Simulation summary

rock-salt lithium chloride (Fm-3m, #225), +3% biaxial strain in the (110) plane by GGA-PBE → effective mass of electrons 0.47 mₑ
HfZrSe4 (P21/m, #11), -1% uniaxial strain along [100] by GLLB-SC → effective mass of electrons 0.39 mₑ